Computed values

Calculations on Ti4GaN2 [Cmcm] with r2SCAN yield an average interband contribution to Im(ε) in the 800–2500 nm range of 36.

Calculations on Fe2TiAl [P4/mmm] with r2SCAN yield an average interband contribution to Im(ε) in the 800–2500 nm range of 28.

With r2SCAN, we obtain for ScPt9Al2 [P4/mmm] an average interband contribution to Im(ε) in the 800–2500 nm range of 32.

With r²SCAN+rVV10, we obtain for La2YZrO [P4/mmm] an average interband contribution to Im(ε) in the 800–2500 nm range of 47.

With r2SCAN, we obtain for HoCo2B2 [I4/mmm] an average interband contribution to Im(ε) in the 800–2500 nm range of 23.

Calculations on LaAu3Al2 [Cmcm] with r2SCAN yield an average interband contribution to Im(ε) in the 800–2500 nm range of 34.

With r2SCAN, we obtain for Ir3Pt [P4/mmm] an average interband contribution to Im(ε) in the 800–2500 nm range of 89.

With r2SCAN, we obtain for La2Rh2In3 [C2/m] an average interband contribution to Im(ε) in the 800–2500 nm range of 32.

With r2SCAN, we obtain for Nd2MgCu2 [P4/mbm] an average interband contribution to Im(ε) in the 800–2500 nm range of 44.

Calculations on ScAgSn [P63mc] with r2SCAN yield an average interband contribution to Im(ε) in the 800–2500 nm range of 17.

With r2SCAN, we obtain for Y2InSi [P2_1/m] an average interband contribution to Im(ε) in the 800–2500 nm range of 18.

With r2SCAN, we obtain for YCuP2 [P4/nmm] an average interband contribution to Im(ε) in the 800–2500 nm range of 15.